crystal, symmetry, system, experiment, theory, remark, result
tetragonal ordered W0.5Mo0.5O3, P4mm, -, -, LDA, without LO-TO splitting, highest optical phonon frequency at Γ 1040 cm⁻¹
trigonal GeZnO2, P3m1, keeping the CdZnO2 lattice, -, LDA, doubtful, CBM effective mass 0.75 m0
hexagonal LaCeBr6, P-6, uniaxial [0001] strain of +1.5%, -, PBE, -, a-axis lattice constant 8.122 Å; lattice parameter c 4.477 Å; density 4.925 g/cm³; mean nearest-neighbor separation 3.089 Å; shortest La–neighbor distance in the first coordination shell 3.098 Å; longest La–X distance (X = first-shell neighbor) 3.226 Å
orthorhombic HfGe3O8, Cmmm, -, -, r²SCAN+rVV10, -, average volume per atom 10.1 Å³/atom
CaF2-type PtAl2, -, -, "band gap 0 eV (a metal, no gap)", LDA+SOC, -, computed band-gap energy 0.00 eV
Pb2ZrHfO6, P4mm, -, -, PBEsol, -, density 9.113 g/cm³; mean nearest-neighbor separation 2.130 Å; a-axis lattice constant 5.811 Å; lattice parameter c 4.210 Å; minimum pair distance r_min around Pb sites 2.561 Å
Hf4Sn2SiGeO16, P-4m2, -1.6% uniaxial strain along [110], -, PBEsol, -, average volume per atom 12.1 Å³/atom
trigonal WReS3Se, P3m1, -, -, r²SCAN+D3(BJ)-ATM, doubtful: it includes the strain energy of another functional's geometry, formation energy from the elements -0.61 eV/atom
NiPd2Zn, P4/mmm, on the lattice of NiCu2Zn, -, PBE, -, magnetic moment per atom 0.05 μ_B/atom
cubic ordered Ba0.5Ca0.5SnO3, Fm-3m, keeping the BaCaTi2O6 lattice, -, MACE-MPA-0 (machine-learned potential), -, polycrystalline P-wave velocity 7.812 km/s; transverse sound velocity v_t of the polycrystalline aggregate 4.235 km/s; elastic-constant Debye temperature T_D 606.8 K
cubic BiO2, -, -, -, PBE, -, N(E_F) 0.774 states/eV per atom; average v_F 2.590 10⁵ m/s
cubic LaAg2In, Fm-3m, "+3% (110) biaxial strain, out-of-plane dimension fixed", -, vdW-DF-C09, -, average DOS within approximately ±0.2 eV of the Fermi level 0.429 states/eV per atom; average v_F 5.792 10⁵ m/s; ΔE vs. the undeformed cell 21.65 meV atom⁻¹; mean biaxial stress (tension positive) 4.582 GPa
trigonal PtZnSi2, P-3m1, -, -, SevenNet-0 (machine-learned potential), without LO-TO splitting, highest optical phonon frequency at Γ 269 cm⁻¹
monoclinic HfVO4, Pc, -, -, HSEsol, -, maximum spin magnetic moment on a single atom 0.998 μ_B
rhombohedral Na2MgMn3O8, R-3m, -, -, PET-OMat-S (machine-learned potential), -, C44 34.92 GPa; polycrystalline Poisson's ratio ν (Hill average) 0.312; polycrystalline P-wave velocity 6.795 km/s; transverse sound velocity v_t of the polycrystalline aggregate 3.548 km/s; elastic-constant Debye temperature T_D 525.0 K
PbZrO3, Pm-3m, -, -, revPBE, -, CBM effective mass 0.27 m0
Mg6CdZnSe8, Cmmm, -1% biaxial strain in the (100) plane, -, HSE06@PBE, -, computed direct band gap 1.225 eV
trigonal ordered Si0.5Ge0.25Sn0.25, P3m1, -, -, r2SCAN, -, average volume per atom 23.9 Å³/atom
rhombohedral Cu7Al, R-3m, ε_biax = -0.8% in the (11-20) plane, -, PBEsol, -, lattice parameter c 48.77 Å; density 8.353 g/cm³; mean nearest-neighbor separation 2.506 Å; shortest Cu–neighbor distance in the first coordination shell 2.496 Å; longest Cu–X distance (X = first-shell neighbor) 2.602 Å; ε_⊥ (normal to the (11-20) plane) 0.827 %
orthorhombic CsSnClI2, Pmmm, -, -, HSE06, -, computed direct band gap 2.467 eV
rhombohedral ordered In0.5Al0.5Bi, R3m, -, -, PET-MAD-S 1.6 (machine-learned potential), -, C44 18.88 GPa; polycrystalline Poisson's ratio ν (Hill average) 0.277; polycrystalline P-wave velocity 3.230 km/s; transverse sound velocity v_t of the polycrystalline aggregate 1.794 km/s; elastic-constant Debye temperature T_D 181.5 K
monoclinic ordered Hf0.5Zr0.5O2, P21/m, ε_biax = -1.6% in the (001) plane, -, PBEsol, -, computed direct band gap 4.179 eV
trigonal Zr2TiS6, P-3m1, -, -, PBE, -, average volume per atom 18.5 Å³/atom
cubic Lu6AuCd, Pm-3, -, -, LAK, doubtful: it includes the strain energy of another functional's geometry, formation energy from the elements -0.11 eV/atom